Task: estimate the r²SCAN result for CoPd5 (R32, no. 155).
Answer: volume 14.6 Å³ per atom

Task: estimate the r²SCAN result for Sr2AlGe3 (Pnma).
Answer: volume 25.7 Å³ per atom

Q: What does r²SCAN give for CsCaPO4 (cesium calcium phosphate) (P21/m, no. 11)?
A: The volume is 17.2 Å³ per atom.

Q: What does r²SCAN give for BaCm2Si3O10 (P21/m, no. 11)?
A: The volume is 14.2 Å³ per atom.

Task: estimate the r²SCAN result for Ni6GeB2 (Immm).
Answer: volume 9.7 Å³ per atom

Q: What does r²SCAN give for V2Fe2Co (Cmc21, no. 36)?
A: The volume is 12.1 Å³ per atom.

Q: What does r²SCAN give for NbWCr4 (F-43m)?
A: The volume is 13.3 Å³ per atom.

Q: What does r²SCAN give for Mg2InGa (P4/mmm, no. 123)?
A: The volume is 20.6 Å³ per atom.

Task: estimate the r²SCAN result for Mn2Pd9As (P4/mmm, no. 123).
Answer: volume 14.9 Å³ per atom

Task: estimate the r2SCAN+U result for CsUNb2O8 (P-3m1, no. 164).
Answer: volume 21.9 Å³ per atom

Q: What does r²SCAN give for CaLaPdPt (Amm2, no. 38)?
A: The volume is 24.1 Å³ per atom.

Task: estimate the r²SCAN result for Sc13Ag2 (P-1).
Answer: volume 23.6 Å³ per atom